First-principles data

| crystal | space group | case | functional | remark | result |
|---|---|---|---|---|---|
| amorphous Ta2O5 surface bearing 4.7 OH groups per nm² | - | reaction [C4H9S]* + HfCl4 → Cl* + [C4H9S]HfCl3 at a full inhibitor layer of butanethiol (bound by BuSH + OH* → C4H9S* + H2O; 3.1 per nm²), at a gas pressure of 10 Pa, in a 1.27 nm² simulation cell | transition-state theory on optB88-vdW//r2SCAN+rVV10 | not checked against measurements; a lower path may exist; from a constrained structure, not a true saddle; one patch of a glass that a learned potential made; the products lie above the transition state; the slab has a lower form; the top may be a constrained point on the way into the layer; with estimated vibrations | log10 of the rate constant of the reaction from the adsorbed state in s⁻¹ (250 °C) 3.3 |
| gaseous tris(acetylacetonato)cobalt (Co(acac)3) | - | Co atom (bonded to 6 O), isolated molecular species | HSE06 ΔSCF on r2SCAN+rVV10 geometries | functionals disagree widely; less sure for a transition metal in a compound | core-level Co 2p3/2 binding-energy shift (relative to Co bonded to 7 C in gaseous CoCp(CO)2) 1.40 eV |
| V_O filled by two H in low-density amorphous InGaZnO4 (mass density 4.75 g/cm³) | - | - | HSE06 hybrid DFT | a learned potential made the glass; not checked against measurements | standard deviation over sites of the lowest single-hop barrier (charge 0, H moves among the metals) 0.31 eV |
| WSi2 | I4/mmm | Al on W's site | r2SCAN + defect scattering theory | not checked against measurements; only the initial slope, as a whole at.% may add far less; may not be converged with the cell's size; spin-orbit coupling would change it | residual resistivity in the dilute limit (averaged over directions) 133 μΩ cm per at.%; residual resistivity in the dilute limit (along a) 170 μΩ cm per at.%; residual resistivity in the dilute limit (along c) 58.3 μΩ cm per at.% |
| acetylacetone (enol) adsorbed on α-cristobalite SiO2(101) with 4.9 Si-CH3 per nm² | - | coverage 0.61 per nm², reacted: C6H11O2 (with CH3 from the surface, on Si), 1 O-H bond opened and 1 O-H bond formed | HSE06-D3//r2SCAN+rVV10 | not checked against measurements; other products may be lower | reactive adsorption energy from the gas (negative if exothermic) -0.84 eV |
| free-standing 2H-WSe2 monolayer with an Cr interstitial inside the layer | - | - | HSE06 hybrid DFT | - | most stable charge with Fermi level in mid gap 0.00 e; highest stable charge 1 e; lowest stable charge -1 e |
| splitting of adsorbed Al(CH3CH(CH2)CH3)3F into surface-bound Al(CH3CH(CH2)CH3)3 and one fluorine adatom on the aluminum-terminated (110) face of Al3Ta | - | - | optB88-vdW//rev-vdW-DF2 | this method puts whole depositions too far uphill | reaction energy (each species adsorbed separately) 0.74 eV |
| added nitrogen atom in amorphous Ti37Al27C36 | - | averaged over cells | r2SCAN meta-GGA | not checked against measurements; the glass itself settled at a site, which makes this unsure; a learned potential made the glass | zero-point correction to the solution energy at the most stable site (from N2 gas) 0.01 eV; zero-point correction to the activation energy of diffusion -0.02 eV |